Computed values

r²SCAN+U+rVV10 gives VBaLiCl6 (P312, no. 149) a magnetic moment of 0.22 μB/atom.